With r2SCAN ΔSCF, we obtain for a Li_Be-H_i pair in wurtzite BeO (charge 0, atom: Be with 4 O at 1.62 to 1.72 Å and 1 Li at 2.16 Å, 2.2 Å from the defect) (remark: such values missed their lab check, which had only other elements; functionals differ on Be's initial-state shifts) a Be 1s initial-state CLS vs. defect-free bulk of -0.08 eV and a core-hole screening component of the beryllium 1s XPS chemical shift vs. the defect-free crystal of -0.03 eV.

Calculations on a Be_B-V_N pair in c-BN (charge 0, atom: Be with 3 N at 1.63 Å, part of the defect) with r2SCAN ΔSCF (remark: such values missed their lab check, which had only other elements; functionals differ on Be's initial-state shifts) yield an initial-state contribution to the Be 1s core-level shift relative to substitutional Be on the B site in charge state -1 of 1.61 eV and a core-hole screening contribution to the Be 1s binding-energy shift with respect to substitutional Be_B with charge -1 of -0.26 eV.